Calculated properties

[binary-encounter-Bethe (BEB) theory on G0W0 levels//ωB97X-D3(BJ)] gaseous BHCl, name: chlorohydridoboron (remark: not checked against measurements): total electron-impact ionization cross section at 70 eV = 5.79 Å², total electron-impact ionization cross section at 100 eV = 5.50 Å², total electron-impact ionization cross section at 200 eV = 4.19 Å², total electron-impact ionization cross section at 500 eV = 2.38 Å², total electron-impact ionization cross section at 1000 eV = 1.42 Å²
[binary-encounter-Bethe (BEB) theory on G0W0 levels//ωB97X-D3(BJ)] gaseous InClBr, name: bromochloroindium (remark: not checked against measurements): total electron-impact ionization cross section at 70 eV = 12.1 Å², total electron-impact ionization cross section at 100 eV = 11.5 Å², total electron-impact ionization cross section at 200 eV = 8.97 Å², total electron-impact ionization cross section at 500 eV = 5.28 Å², total electron-impact ionization cross section at 1000 eV = 3.22 Å²